gaseous BI2⁺, singlet, cation of: boron diiodide
functional: ωB97X-D3(BJ)
B–I distance (center to ligand): 1.962 angstrom
I–B–I angle: 180 degrees